substitutional Ru on Al sites at the Σ3 (112)[1-10] STGB in CsCl-structured NiAl, 1.24 solute atoms per nm²; PBEsol (remark: not checked against measurements; a lower, rearranged form isn't counted); minimum E_seg with respect to an equivalent bulk NiAl site (negative if bound): -0.49 eV